DFT results

crystal  space group  case  method  remark  result
tetragonal Ba2LaTi2O7  I4/mmm  neutral interstitial H atom (H(i)), 24-atom simulation cell  MVS  -  density of states within about 0.4 eV of the Fermi level 0.153 states/eV per atom
orthorhombic Li9BiSb2  Immm  (001)-oriented surface, 20.8 Å thick film  WC  doubtful: it includes the strain energy of another functional's geometry  surface energy 0.60 J/m²
monoclinic Cs4HClBr2  P2/m  substitutional Te on the Cl site (Te(Cl)), 1 out of 4  hybrid DFT (HSE06)  -  substitution energy 3.40 eV
monoclinic TbHO2  -  (010)-oriented surface, 3.6 Å thick film  DFT (PBEsol)  -  surface energy 0.76 J/m²
rhombohedral La8As3P3N  R-3m  neutral As antisite on the P site (As(P)), 30-atom supercell, referenced to the pure elements  hybrid DFT (HSE06)  doubtful: it includes the strain energy of another functional's geometry  formation energy 0.03 eV
trigonal ZrTiVN3  P3m1  -  DFT (PBEsol)  doubtful: the cell's symmetry or starting geometry may have kept it from a lower structure  density of states within about 0.4 eV of the Fermi level 0.540 states/eV per atom
tetragonal Ag4SnSe5  I4/m  (001)-oriented surface, 10.9 Å thick film  BEEF-vdW  -  work function 5.07 eV
rhombohedral CoAg3Al3  R3m  (11-20)-oriented surface, 5.7 Å thick film  DFT (PBEsol)  -  work function 4.39 eV
Bi4Ge3O12  I-43d  In substituting for Ge, 1 in 6  DFT (LDA)  -  net spin moment of the cell 0.982 μB; largest spin moment on one atom 0.053 μB
monoclinic In2Ga4TeS3Se2  Cm  -  DFT (LDA)  doubtful: it includes the strain energy of another functional's geometry  energy of mixing from InGa2Te2Se and InGa2S2Se in the Cm structure 9.574 meV/atom
monoclinic RuAsSe  P21/c  (001)-oriented surface, 11.3 Å thick film  hybrid DFT (HSE06)  doubtful  work function 4.97 eV
cubic ZrIrCuAl  F-43m  (110)-oriented surface, 8.9 Å thick film  DFT (r2SCAN)  -  theoretical band gap 0.00 eV
monoclinic Cd3MgZn2Se5Te  Cm  -  hybrid DFT (HSE06)  -  energy of mixing from Cd3Zn3Se5Te and Cd3Mg3Se5Te in the Cm structure -7.933 meV/atom
tetragonal CaLaZn  I4mm  (110)-oriented surface, 12.7 Å thick film  DFT (PBEsol)  -  work function 2.94 eV
tetragonal Zr4Pd3PtIn8  I4/mmm  -  DFT (r2SCAN)  -  density of states within about 0.4 eV of the Fermi level 0.422 states/eV per atom; energy of mixing from ZrPdIn2 and ZrPtIn2 in the P4/mmm structure -2.916 meV/atom
tetragonal TlHBr2  I4/mcm  (100)-oriented surface, 14.7 Å thick film  hybrid DFT (HSE06)  -  electron affinity 2.96 eV